First-principles data

rhombohedral Cs2NaPt3RhTe6 (R-3m) was studied in r2SCAN+rVV10, where its volume equals 30.3 Å³ per atom. orthorhombic Na3Ag2AuS3 (Fddd) was studied in r2SCANh, where its energy of formation equals -0.79 eV per atom.